DFT results

RbOH·H2O [Cmc21, #36] by rev-vdW-DF2 => ΔH_f -1.27 eV/atom [measured: RbOH(H2O) (phase not stated): formation enthalpy -177.8 kcal/mol (298 K)]